Calculated properties

YTlPbI₆ (#149) was studied in BLYP (remark: doubtful), where its reciprocal of the direction-averaged inverse hole effective mass equals 2.006 m₀.
Within r2SCAN, Pb2Mg2S3Se (R-3m) is found to have a V/N of 22.7 Å³ per atom.